DFT results

CF2C(O)O(a) → CFC(O)O(a) + F(a) on the Ir(100) facet; harmonic transition-state theory on r2SCAN+rVV10//rev-vdW-DF2 (remark: the same calculation in rev-vdW-DF2 missed its lab check on barriers); log10 of the forward rate constant in s⁻¹ at 200 °C: 5.5; log10 of the forward rate constant in s⁻¹ at 300 °C: 7.0; log10 of the forward rate constant in s⁻¹ at 400 °C: 8.0; lg(k_rev/s⁻¹) at 300 °C, site-normalised, unit coverages: 0.6
the reaction Rh(EtCp)* + H* → Rh* + EtCpH* on Rh(211), EtCpH: 1-ethylcyclopentadiene; harmonic transition-state theory on rev-vdW-DF2 (remark: this method missed its lab check on barriers; an adsorbate's ring lies on the surface, and has nearly left its metal; the saddle is only one stage's, and another may be higher; DFT didn't follow the whole path; the saddle is mainly another motion than the bond's breaking); common logarithm of the rate constant of the forward reaction in s⁻¹ per site, at 200 °C and unit coverages: -0.6; common logarithm of the rate constant of the forward reaction in s⁻¹ per site, at 300 °C and unit coverages: 1.6; common logarithm of the rate constant of the forward reaction in s⁻¹ per site, at 400 °C and unit coverages: 3.1